formula  space group  system  theory  remark  result
IrS3 → IrS2 + S (gas phase)  -  -  CCSD(T)//ωB97X-D3(BJ)  not checked against measurements; some of this molecule's thresholds have a large triples correction  BDE at 0 K 3.79 eV
Hf (single atom) / free-standing pristine 1L 1H-MoS2  -  -  HSE06+rVV10 on r²SCAN+rVV10 geometries  the same calculation in r2SCAN+rVV10 missed its lab check; a lower state that displaces an atom of the sheet isn't counted  binding energy at the most stable site, relative to the free atom (positive = bound) 2.93 eV
isolated system of one neutral germanium atom and one neutral rubidium atom  -  lowest electronic state found, relative to the separate atoms  scalar-relativistic Hartree-Fock  not checked against measurements  pair potential V(r) at r = 0.7 Å 598.0 eV; pair potential V(r) at r = 0.8 Å 355.3 eV; pair potential V(r) at r = 0.9 Å 224.7 eV; pair potential V(r) at r = 1 Å 148.9 eV; pair potential V(r) at r = 1.1 Å 101.3 eV; pair potential V(r) at r = 1.2 Å 69.80 eV
a-In–Ga–Zn–O with cation ratio In:Ga:Zn = 1:3:2  -  Zn atom (bonded to 4 O; 3.31 Å from the defect) at interstitial H (charge -1; as H on metal; nearest metals Zn at 1.8 Å, In at 1.9 Å, Ga at 2.7 Å, In at 3.2 Å and Ga at 3.2 Å)  LAK on r²SCAN geometries  such values missed their lab check; a learned potential made the glass; usually not the lowest form at this charge  ⁶⁷Zn NMR quadrupolar coupling parameter C_Q 24.3 MHz
Mo((CH3)3CN)2(N(CH3)2)2 adsorbed on Si-terminated Mo3Si(110)  -  -  rev-vdW-DF2  -  shortest Mo(adsorbate)–Mo(surface) bond length 2.75 Å; d_min(Mo–Si), adsorbate Mo to surface Si 2.80 Å; d_min(N–Mo), adsorbate N to surface Mo 2.12 Å; d_min(N–Si), adsorbate N to surface Si 1.84 Å; carbon–carbon bond length in the adsorbate 1.54 Å; r_max(Mo–N), adsorbate-internal bonds 2.36 Å
sapphire (aluminium oxide)  -  point defect Cu_i, charge +1  PBEsol (partly with r²SCAN force constants) + T-matrix  not checked against measurements; the defect's scattering is probably a little low; a weak resonance can come from the cell's size; rough, as an atom is too loosely held to be harmonic  resonance frequency for phonon scattering 0.77 THz
bcc-W(110)/rs-TiN(111)/bcc-W(110) with an N-terminated, 3-atomic-layer TiN film  -  listed from the bottom up, matched at 10:9:10 surface cells, strained by up to 1.3%, close-packed rows parallel  PBEsol with spin–orbit coupling + Landauer transport  the same calculation in r2SCAN missed its lab check on sharp joins of pure metals; an idealized interface  area-specific resistance 3.14 fΩ m²; mean reflection coefficient for electrons 70.2 %; conductance per area from the Landauer formula 0.2233 ×10¹⁵ S/m²
interstitial O in amorphous In-Ga oxide (In:Ga = 1:1)  -  at a site where it rests at charge 0 as a peroxide ion, with O bonded to Ga at 1.95 Å, and O bonded to Ga at 1.92 Å, Ga at 1.96 Å  HSE06 (relaxed in HSE06)  a learned potential made the glass; not checked against measurements, and a related check on crystals missed; one site in one model  transition level ε(-/0) measured down from the CBM 0.86 eV; transition level ε(2-/-) measured down from the CBM 1.07 eV; transition level ε(2-/0) measured from the VBM 1.86 eV; transition level ε(-/0) measured from the VBM 1.96 eV; transition level ε(2-/-) measured from the VBM 1.75 eV
Re substituting for Mo at the Σ3 (111)[1-10] symmetric tilt grain boundary in bcc Mo  -  one Re atom per 0.17 nm² of boundary, pulled along its normal at 0 K with the lateral lattice held, 30-site bicrystal 4.5 Å across at its narrowest with boundaries 14 Å apart, strain counted from the clean bicrystal's length  r2SCAN  -  distance between the Mo-Mo neighbours that the load stretches most (at 0% strain) 2.84 Å; radius of the largest cavity at a strain of 0%, from its centre to the nearest nucleus 2.1 Å
a free-standing (100) film of 8 cation layers cut from polar orthorhombic (Pca21) Hf0.5Zr0.5O2  -  polar axis c, Hf and Zr in alternate planes, in-plane lattice relaxed, with areas as cut, bare, faces named by its polarization as cut  r²SCAN+rVV10  not checked against measurements; the film left that phase as it relaxed, and what it became depends on the search  effective coordination number (ECN) in cation layer 1, counting from the positively polarised face 5.1; effective coordination number (ECN) in cation layer 2, counting from the positively polarised face 6.3; effective coordination number (ECN) in cation layer 3, counting from the positively polarised face 6.6; effective coordination number (ECN) in cation layer 4, counting from the positively polarised face 6.7; effective coordination number (ECN) in cation layer 5, counting from the positively polarised face 6.7; effective coordination number (ECN) in cation layer 6, counting from the positively polarised face 6.6
polar dissociation of an isolated C2HF molecule to C2F⁺ and H⁻ by electron impact  -  parent molecule: fluoroacetylene  B2GP-PLYP-D3(BJ)//ωB97X-D3(BJ)  not checked against measurements  minimum energy thermochemically required for the reaction at 0 K 16.43 eV
the reaction CH2CHCH2* → CH2CCH2* + H* on Ni-terminated δ-Ni2Si(100) (axes b < a < c)  -  -  harmonic transition-state theory on RPBE//rev-vdW-DF2  -  log10 kf(200 °C) in s⁻¹ -0.9; log10 kf(300 °C) in s⁻¹ 1.5; log10 kf(400 °C) in s⁻¹ 3.1; log₁₀(k_−1/s⁻¹), reverse step, per site with θ = 1 for each reacting adsorbate, T = 300 °C 7.6
bare W(110) surface  -  reaction Mo(cht)(CO)3 → Mo(cht)(CO)2* + CO* (Mo(cht)(CO)3 = tricarbonyl(cycloheptatriene)molybdenum) at a full inhibitor layer of acetic acid (bound by AcOH → C2H3O2* + ½ H2; 7.4 per nm²), less one molecule per cell,, 1.48 nm² cell  optB88-vdW//r²SCAN+rVV10  not checked against measurements  adsorbed-product state energy with respect to the isolated reactants -0.53 eV
beta-Si3N4 (0001) surface bearing 6.0 NH2 and 6.0 NH per nm²  -  etch step (*N)2(*NH)Si(NH2) + HF(g) + HF(g) → (*N)2(*NH)SiF + HF(g) + NH3(g) (HF replacing NH2, with a second HF as the proton's relay), 1.50 nm² cell  HSE06-D3(BJ)//r²SCAN+rVV10  not checked against measurements  reaction energy ΔE = E(separated products) − E(separated reactants) -0.89 eV; reaction energy to the adsorbed products, referenced to the separated reactants, excluding desorption -1.63 eV; combined desorption energy of the two gas-phase products 0.74 eV
scandium trialuminide  Pm-3m  N trapped at a vacancy of Sc, N next to 4 Al and 1 Sc, including the vacancy's formation, N taken from N2 gas, removed Sc referred to the pure element  PBEsol on rescaled r²SCAN geometries  not checked against measurements  energy of solution ΔE_sol (ZPE not included) 1.57 eV; ΔE_sol (with r2SCAN ZPE correction) 1.58 eV
β-carborundum  -  point defect Be_Si, in its lowest form at each charge  HSE06  the spin is unsure; not checked against measurements  formation energy change ΔE_form of the defect in charge state 0 for a -1.5% hydrostatic change in cell volume -4 meV; formation energy change ΔE_form of the defect in charge state 0 for a +1.5% hydrostatic change in cell volume -4 meV; E_f(ε) − E_f(0) for charge state q = 0, biaxial strain ε = -2% in the (001) plane, most favorable orientation -108 meV; E_f(ε) − E_f(0) for charge state q = 0, biaxial strain ε = +2% in the (001) plane, most favorable orientation -87 meV; ΔE_form (-1% strain, uniaxial stress ∥ [110], q = 0, most stable orientation) -19 meV; ΔE_form (+1% strain, uniaxial stress ∥ [110], q = 0, most stable orientation) -32 meV
amorphous SiO2 film surface with an areal OH density of 4.1/nm²  -  reaction O-H* + HfCp2Me2 → O-Hf(C5H5)2Me* + CH4 (HfCp2Me2 = bis(cyclopentadienyl)dimethylhafnium) at a full inhibitor layer of butylphosphonic acid (bound by BuPO3H2 + OH* → PC4H10O3* + H2O; 3.4 per nm²), less one molecule per cell,, 1.45 nm² cell, gas at 10 Pa  transition-state theory on optB88-vdW//r²SCAN+rVV10  not checked against measurements; a higher saddle may lie on the way; a spectator ligand has slipped on or left its metal; one patch of a glass that a learned potential made; the slab has a lower form; with estimated vibrations  log10 of net reaction events per site per second at 150 °C, disregarding competing reactions 0.3; log10 of net reaction events per site per second at 250 °C, disregarding competing reactions -0.5; log10 of net reaction events per site per second at 350 °C, disregarding competing reactions -0.9
bare Si(001)-(2×1) surface, biaxial strain +1.5%  -  reaction Ge (adatom) + Si (top layer) → Ge (top layer) + Si (adatom) (an adatom's exchange into the top layer), 2.44 nm² cell  HSE06-D3(BJ)//r²SCAN+rVV10  not checked against measurements; a bare dimer is flat rather than buckled in some state; its electronic state is in doubt; on this stretched face a flat dimer may be lower  ΔE_rxn 0.23 eV
the gas-phase reaction MnCp(CO)2(CNMe) → MnCp(CO)2 + CNMe  -  CNMe: methyl isocyanide  r²SCAN-D4//PBE0-D3(BJ)  this method missed its lab check; a ground state's spin is unsure  enthalpy of bond dissociation at 298 K 227.7 kJ/mol
reaction Ni(acac)* → Ni(CH3C(O)CHC(CH2)O)* + H* on Ni(111)  -  acac: acetylacetonate  optB88-vdW//rev-vdW-DF2  the same calculation in rev-vdW-DF2 missed its lab check  ETS − EIS, with the adsorbed reactant as initial state 0.60 eV
amorphous InGaZnO4 (cooled at 270 K/ps)  -  O atom (bonded to 2 Ga and 1 Zn; 2.63 Å from the defect) at interstitial H (charge +1; as a hydroxyl; nearest metals Ga at 2.3 Å, Zn at 2.5 Å, Zn at 2.6 Å, Ga at 2.6 Å and Zn at 2.8 Å)  r2SCAN  such values missed their lab check; a learned potential made the glass; includes a lasting rearrangement of the glass  ¹⁷O quadrupole coupling constant (C_Q) 4.74 MHz; quadrupole asymmetry parameter η 0.77
freestanding ZrO2 membrane with (101) faces and 8 cation layers, derived from the polar oIII polymorph (Pca2_1)  -  polar axis c, in-plane lattice relaxed, with areas as cut, bare, faces named by its polarization as cut  r²SCAN+rVV10  not checked against measurements; the film left that phase as it relaxed, and what it became depends on the search; the k-mesh can miss a band edge  ionisation potential at the positive polar surface 5.54 eV; ionization energy (IE) at the face with negative polarization charge 6.60 eV; electron affinity (positive polarization face) 2.42 eV; EA (negative polar face) 3.48 eV; computed E_gap (counting any surface states) 3.12 eV
Cl-terminated Si(001)-(2×1)  -  band of the symmetric Si-Cl stretch of Cl bonded to Si (mixed with the motion of the slab's own bonds; Si-Si stretch of Si bonded to three Cl and Si; one mode per cell) at the reacting site after the step SiCl2(g) + Cl* → SiCl3* (at a surface Si atom), 2.4 nm² cell  PBEsol  not checked against measurements; the product may have lower forms; less sure, as it couples to atoms that were held; rough, from few k-points  IR intensity per cell summed over both in-plane directions 3.3 km/mol
a-HfO2 on a-InGa3Zn2O8  -  O atom (bonded to 2 Ga at 1.79 to 1.89 Å and 1 In at 2.09 Å; 2.0 Å into the amorphous InGa3Zn2O8 from the interface) in a stack  r²SCAN ΔSCF on HSE06 geometries  atoms' shifts narrowly missed their lab check; one small model of the interface  EB − ⟨EB⟩ for O 1s (average taken inside the amorphous InGa3Zn2O8) -0.05 eV
indium substituting for boron next to an adsorbed hydrogen atom in suspended monolayer h-BN  -  -  dielectric-dependent range-separated hybrid r²SCAN  the conduction band edge is a weakly bound state; such values missed their lab check  transition level ε(0/+) measured down from the CBM 6.82 eV; transition level ε(-/0) measured down from the CBM 3.47 eV
pristine NiO(100) surface  -  1.38 nm² cell  HSE06-D3(BJ)//r²SCAN+rVV10  -  HOMO level of the slab relative to vacuum -5.58 eV; E_LUMO − E_vac of the slab -1.87 eV
gas-phase dissociation Ru(acac)2(CO)2⁻ → Ru(acac)(CO)2 + acac⁻  -  acac: acetylacetonato  ωB97M-V//ωB97X-D3(BJ)  not checked against measurements  dissociation energy D_0 1.23 eV
germanium  -  point defect B_i  r2SCAN  the guest may have taken a host atom's site  minimum B–Ge interatomic distance in charge state +1 2.16 Å
clean (010) face of orthorhombic NiSi (Pnma, shortest axis b)  -  surface Si atom (bonded to 4 Ni and Si, and to Si of the adsorbate; 0.1 Å above the adsorbate-free surface's top heavy atom) beside reacted trisilylamine (split into H7NSi3 (on Ni and Si), H (on Si) and H (on Ni)), coverage 0.89 per nm²  r²SCAN ΔSCF on r²SCAN+rVV10 geometries  its lab check passed, but had no case like this; the thin slab distorts; the surface is metastable, as it has a lower form; other products may be lower  binding energy of the Si 2p3/2 photoemission line (zero at the Fermi level, calibrated using one measured line) 99.09 eV; Si 2p3/2 BE shift from the substrate signal -0.48 eV; Si 2p3/2 XPS shift due to initial-state effects, measured from the substrate's own peak -0.48 eV; screening component of the substrate-referenced silicon 2p3/2 binding-energy shift 0.00 eV
amorphous HfO2 film surface with an areal OH density of 6.7/nm²  -  reaction benzotriazole → C6H4N3* + H* (by N-H scission), 1.19 nm² cell  optB88-vdW//r²SCAN+rVV10  not checked against measurements; one patch of a glass that a learned potential made  adsorbed-product state energy with respect to the isolated reactants -1.50 eV
SiCl2F2 on Si-terminated RhSi(011) in the MnP structure, indexed with b < a < c  -  -  RPBE//rev-vdW-DF2  the same calculation in rev-vdW-DF2 missed its lab check  adsorbate binding energy (negative = attractive) 0.23 eV; E_f (vs. HF(g), SiH4(g), HCl(g), H2(g)) -3.45 eV
a-In–Ga–Zn–O with cation ratio In:Ga:Zn = 5:1:6  -  Zn atom (bonded to 4 O; 2.33 Å from the defect) at interstitial H (charge -1; as a hydroxyl; nearest metals Zn at 2.3 Å, In at 2.6 Å, In at 2.8 Å, Zn at 2.9 Å and In at 2.9 Å)  r2SCAN  such values missed their lab check; a learned potential made the glass; it may ionize in a larger cell; metals trap two of the electrons, and in HSE06 such forms are almost never as stable as charge +1  ⁶⁷Zn NMR quadrupolar coupling parameter C_Q -16.6 MHz; quadrupole asymmetry parameter η 0.70